Task: estimate the RPBE result for diffusion of the pair of substitutional Sb and a vacancy on Si sites along the coincidence interface of C54 TiSi2(001) with Si-terminated 3C-SiC(111) (3 surface cells matched to 7, twisted by 10.7°, SiC under 1.6% and 1% strain, shortest axis taken as a and longest as c) (remark: the same calculation in r2SCAN missed its lab check; an idealized interface).
Answer: point-defect segregation energy from bulk TiSi2 (negative if exothermic) -1.89 eV

Q: What does PBEsol on r2SCAN geometries give for the recoil ejection of SiF3 from the surface of Si(100)-(2×1), with one H on each dimer atom, then modified (added HF: 5.1 per nm²) (kick along the outward normal to the group SiF3 as a whole, which has 1 Si-Si bond to the surface and whose Si lies 1.48 Å below the highest atom, 1.18 nm² cell at 0 K) (remark: the same calculation in r2SCAN missed its lab check on differences between elements' cohesive energies)?
A: The energy to remove a neutral SiF3 fragment to infinity without any relaxation is 3.32 eV.

Task: estimate the PBEsol on r2SCAN geometries result for the tellurium recoil atom in antimony tritelluride (tetradymite, 140-atom cell, T = 0 K, lattice relaxed with r2SCAN+rVV10, knock-on atom with 3 Sb neighbours, direction about 3° from pointing straight at one of them, 3° from pointing straight at a bonded neighbour, 53° to the c axis, 0.2 Å miss distance from the Sb atom 3.0 Å ahead, one MD trajectory, recoil energy 35.7 eV) (remark: not checked against measurements).
Answer: max. PE over trajectory frames (perfect lattice taken as zero) 18.18 eV

Task: estimate the RPBE//r2SCAN+rVV10 result for the removal of one surface atom as LaCl3(g) on rearranged hydroxyl-terminated (OH) hexagonal La2O3(0001) slab after HCl adsorption at 5.0 molecules nm⁻² (in-plane supercell area: 1.20 nm2) (remark: not checked against measurements; a rebuilt layer, which a real surface needn't reach; an upper bound).
Answer: energy cost of removal at the easiest site found, with any ligands abstracted from the surface 3.52 eV

Task: estimate the r²SCAN result for an O atom (bonded to 3 Ga; 2.78 Å from the defect) at an O vacancy with two H 4.2 and 7.2 Å away (charge +2; as one H on metal and a hydroxyl; the missing O was bonded to 3 Ga; the metals nearest to the vacant site are Ga at 1.9 Å, Ga at 2.2 Å, Ga at 2.3 Å, Ga at 3.0 Å and Ga at 3.0 Å) in a-In-Ga-O (cation ratio In:Ga = 1:5) (remark: not checked against measurements; a learned potential made the glass; without the cell's charged background, about 0.2 eV higher per unit of positive charge; with the core hole its sign may differ).
Answer: O 1s XPS binding energy shift (initial-state approximation) referenced to the mean of all O sites in the defect-free film 0.60 eV and initial-state contribution to the O 1s binding energy shift, referenced to the same atom with no defect present -0.16 eV

Task: estimate the harmonic transition-state theory on r2SCAN+rVV10//rev-vdW-DF2 result for the reaction TiI4* + SiI3* → TiI3* + SiI4* on Si-terminated TiSi(210) (axes b < c < a) (remark: the same calculation in rev-vdW-DF2 missed its lab check on barriers; an adsorbate has partly split; further bonds break past the saddle).
Answer: log10(kf/s⁻¹) at 200 °C, per site at unit coverages 7.8, log10(kf/s⁻¹) at 300 °C, per site at unit coverages 8.7, log10(kf/s⁻¹) at 400 °C, per site at unit coverages 9.3 and log10 of the backward rate constant in site⁻¹ s⁻¹ at 300 °C and unit coverages 8.7

Task: estimate the r²SCAN result for an O atom (bonded to 1 In, 2 Ga and 1 Zn; 2.83 Å from the defect) at an O vacancy with one H 3.6 Å away (charge -1; as H on metal; the missing O was bonded to 2 In and 1 Ga; the metals nearest to the vacant site are Zn at 1.5 Å, In at 1.9 Å, Zn at 2.1 Å, Zn at 2.6 Å and Ga at 3.0 Å) in non-crystalline InGaZnO4 formed by cooling at 270 kelvin per picosecond (remark: not checked against measurements; a learned potential made the glass; metals trap two of the electrons, and in HSE06 such forms are almost never as stable as charge +1; includes a lasting rearrangement of the glass; without the cell's charged background, about 0.2 eV higher per unit of positive charge; with the core hole its sign may differ).
Answer: O 1s XPS binding energy shift (initial-state approximation) referenced to the mean of all O sites in the defect-free film 0.60 eV and initial-state contribution to the O 1s binding energy shift, referenced to the same atom with no defect present -0.07 eV

Q: What does r2SCAN+rVV10 on r2SCAN geometries give for an excess Au atom in non-crystalline SiO2 (total charge +2, EF halfway between the band edges, sample mean over cells with the metal at each cell's lowest-energy site) (remark: not checked against measurements; a learned potential made the glass)?
A: The solution energy referenced to bulk Au is 6.80 eV and the formation energy with μ_Au set to the energy of an isolated Au atom is 2.98 eV.

Task: estimate the PBEsol on r2SCAN geometries result for Ag on Nb's site in NbC (Fm-3m) (remark: not checked against measurements; the ideal crystal is unstable in this method).
Answer: Ag impurity formation energy, referenced to bulk Ag and bulk Nb 6.01 eV

Q: What does r2SCAN on r2SCAN+rVV10 geometries give for an N atom (in N2; bonded to N, and to 3 Ta of the surface; one of 2 alike) of reacted N2O (split into N2 (on Ta) and O (on Ta)) on clean Ta(110) (coverage 0.81 × 10¹⁴ cm⁻²) (remark: other products may be lower)?
A: The ground-state q_Bader(N) is -0.93 e, the QTAIM charge of N in the presence of the core hole, including the hole's charge is -0.91 e, the Bader electrons gained by the adsorbate upon core-hole creation (overestimates the charge transfer) is 0.81 and the initial-state ΔBE(N 1s) range across like atoms (max − min) is 0.08 eV.

Q: What does HSE06 give for the Ta_Ga defect in gallium(III) nitride (charge +1, spin 1/2, about Cs symmetry, nucleus: Ta with 4 N at 1.98 to 2.05 Å, part of the defect and with the most spin)?
A: The Voronoi atomic spin population ρ is 0.689 electrons, the net s-electron spin within the atom's projector augmented-wave sphere is 0.122 electrons and the d-orbital spin population in the atom's PAW sphere is 0.657 electrons.

Q: What does r²SCAN give for an O atom (bonded to 1 In, 1 Ga and 1 Zn; 3.23 Å from the defect) at an O vacancy holding one H (charge +1; as H on metal; the missing O was bonded to 2 In and 2 Zn; nearest metals In at 1.9 Å, Zn at 2.0 Å, Zn at 2.2 Å, In at 3.0 Å and Ga at 3.0 Å) in amorphous InGaZnO_x (In/Ga/Zn molar ratio 1/1/4) (remark: such values missed their lab check; a learned potential made the glass)?
A: The ¹⁷O quadrupole coupling constant (C_Q) is 3.63 MHz and the EFG tensor asymmetry is 0.14.

Q: What does optB86b-vdW give for the ZrSSe-on-ZrS2 bilayer, with the ZrSSe layer ordered Se-Zr-S upward, going from AbC AcB to AbC BaC stacking by sliding (site order bottom to top, uppercase = anion, coherently strained layers) (remark: not checked against measurements; sensitive to the choice of valence shells)?
A: The interlayer adhesion energy in AbC AcB stacking is 21.22 meV Å⁻², the energy barrier for layer sliding, leaving AbC AcB stacking is 13.89 meV per unit cell, the sliding barrier per area out of AbC AcB stacking is 1.184 meV Å⁻², the energy barrier for layer sliding, leaving AbC BaC stacking is 10.78 meV per unit cell and the peak shear stress τ_max, sliding from the AbC AcB stacking is 267 MPa.

Task: estimate the r2SCAN on HSE06 geometries result for the Al_Si–B_Si complex in hafnon (hafnium orthosilicate) (charge -1, spin 1/2, about Cs symmetry, nucleus: O with 1 B at 1.45 Å and 2 Hf at 2.13 to 2.25 Å, 2.5 Å from the atom with the most spin, mean of 2 alike) (remark: in a test radical the isotropic part was over 25% off the all-electron value).
Answer: ¹⁷O isotropic hyperfine coupling constant -7.25 MHz and ¹⁷O dipolar hyperfine coupling T (A∥ = a_iso + 2T) -11.8 MHz

Task: estimate the ωB97M-V/SMD//B3LYP-D4 result for the aqueous cleavage of the Si-H bond of SiH2(NH2)-H (a cluster model of hydrogen-rich nitride or polysilazane) by F⁻ (microsolvated by 3 extra waters, 1 mol/L etchant, associative route) (remark: this method missed its lab check).
Answer: activation free energy at 25 °C (largest rise from the reactants or any earlier minimum) 64.5 kJ mol⁻¹, base-10 logarithm of the per-bond Eyring rate in s⁻¹ at 25 °C and an etchant concentration of 1 mol L⁻¹ 1.5 and decimal logarithm of the second-order Eyring rate coefficient per bond in dm³ mol⁻¹ s⁻¹ at 25 °C and infinite dilution 1.5

Task: estimate the TASK on r2SCAN geometries result for heavily doped Ge (Fd-3m) with Mg substituting for 0.781% of the host atoms (3.4×10²⁰ cm⁻³) (periodic dopants in charge state q = 0, undoped lattice parameters from r2SCAN, w/o SOC, CB edge taken as Ec(L)) (remark: the same calculation in HSE06 missed its lab check).
Answer: Burstein–Moss shift ΔEBM (undoped host, rigid bands, same hole concentration) 0.671 eV, m_opt (pristine host, rigid-band model, equal hole density) 0.267 m₀ and bare plasma energy for the same number of holes in the rigid bands of the undoped host 1.88 eV

Q: What does r²SCAN give for one carbon atom introduced into the amorphous Ti47N33O20 structure (one periodic cell, energetically preferred site, d(Ti) = 2.07, 2.21, 2.26, 2.27, 2.31, 2.62 Å, ZPE-uncorrected) (remark: not checked against measurements; a site's energy may be too low, if the glass itself settled; a most stable site has a host atom moved to another place, and a lower one may have been missed; a learned potential made the glass)?
A: The solution energy per solute atom at the energetically preferred site, with respect to diamond is -1.26 eV.

Q: What does r2SCAN ΔSCF on r2SCAN+rVV10 geometries give for a C atom (in C5HCuF6O2; bonded to O and 2 C; one of 2 alike) of the adsorbed product of the step O-H* + Cu(hfac)2 → O-Cu(hfac)* + Hhfac on (101) face of alpha-cristobalite SiO2 carrying 4.9 hydroxyls per square nanometre as single silanols (coverage 0.61 × 10¹⁴ cm⁻²) (remark: not checked against measurements; the product may have lower forms; less sure, as electrons probably drifted into a level that the hole pulls down)?
A: The C 1s binding energy shift relative to C bonded to 4 H in gas-phase CH4 is 2.91 eV and the screening term in ΔEB(C 1s) relative to C bound to 4 H in CH4(g) is -2.17 eV.

Q: What does RPBE//rev-vdW-DF2 give for the reaction Ir(Me-amd)(CO)2* → Ir(CO)2* + Me-amd* on Ir(111) precovered with 23.0 B per nm² (1.61 nm² cell, Me-amd: N,N'-dimethylacetamidinate) (remark: the layer has a lower arrangement that the search missed; the barrier may be far too high, as the path may not begin at the reactant's lowest pose; the search may have missed a lower arrangement of the layer; DFT didn't follow the whole path; it binds differently on the clean surface)?
A: The transition-state destabilization relative to the clean surface, both energies referenced to the gas (positive = less stable) is 0.60 eV.

Task: estimate the PBEsol on r2SCAN+rVV10 geometries result for a slab model of the orthorhombic Pca21 Hf0.5Zr0.5O2 (111) surface (free-standing, 10 cation layers) (c-axis polarization, alternating hafnium and zirconium planes, uncovered surfaces) (remark: not checked against measurements; includes the effect of the field from its faces' net charge).
Answer: slab energy in excess of the bulk crystal divided by the total area of both surfaces 1.498 J m-2 and total energy relative to the bulk m-phase (P21/c) 267.4 meV per cation

Task: estimate the r²SCAN result for an ordered alloy with Bi substituting for 1 of 16 Mo atoms in molybdenum (Im-3m) (neutral Mo15Bi supercell, space group Pm-3m, uniaxial tension along [100], transverse stresses relaxed).
Answer: [010] lateral strain at a longitudinal tensile strain of 1% -0.3 %, [010] lateral strain at a longitudinal tensile strain of 2.5% -0.7 %, [010] lateral strain at a longitudinal tensile strain of 5% -1.4 %, [010] lateral strain at a longitudinal tensile strain of 7.5% -2.2 %, [010] lateral strain at a longitudinal tensile strain of 10% -2.9 % and [010] lateral strain at a longitudinal tensile strain of 12.5% -3.8 %

Q: What does HSE06 give for the La_Zr–N_O complex in zircon-type ZrSiO4 (charge +1, spin 1/2, about C1 symmetry, nucleus: Zr with 8 O at 2.08 to 2.33 Å, 4.25 Å from the atom with the most spin) (remark: a lower, rearranged state exists; the isotropic part is numerically unsure by about 3 MHz; the isotropic part lacks core polarization)?
A: The ⁹¹Zr principal hyperfine coupling constant of smallest magnitude is -8.71 MHz, the zirconium-91 principal hyperfine coupling (intermediate in magnitude) is -8.76 MHz and the ⁹¹Zr principal hyperfine coupling constant of largest magnitude is -15.9 MHz.

Q: What does r²SCAN give for cubic niobium mononitride (Fm-3m) (fully relaxed (111)[1-10] shear deformation) (remark: in r2SCAN the structure is unstable, or nearly so, even before it's strained)?
A: The Cauchy shear stress τ under 1.4% shear deformation is 1.88 GPa, the Cauchy shear stress τ under 3.5% shear deformation is 5.03 GPa, the Cauchy shear stress τ under 7% shear deformation is 9.83 GPa, the Cauchy shear stress τ under 8.8% shear deformation is 11.7 GPa, the Cauchy shear stress τ under 9.6% shear deformation is 12.1 GPa and the Cauchy shear stress τ under 10.5% shear deformation is 11.7 GPa.

Task: estimate the optB88-vdW//rev-vdW-DF2 result for the reaction Zr(MeCp)2(CH3)* → Zr(MeCp)2* + CH3* on Si-terminated ZrSi2(021) (axes c < a < b) (remark: this method puts whole depositions too far uphill).
Answer: ΔE_rxn (species adsorbed separately) -1.15 eV